{"formula": "Al(CH₃)Cl₂* dissociation into AlCl₂* and CH₃* on Mo(111)", "xc": "RPBE//rev-vdW-DF2", "activation barrier from the adsorbed reactant [eV]": 0.65, "energy of the transition state relative to the gas-phase reactant [eV]": -1.78}
{"formula": "the reaction C2H5* → CH3* + CH2* on Ru(10-11)", "xc": "RPBE//rev-vdW-DF2", "activation barrier from the adsorbed reactant [eV]": 0.97}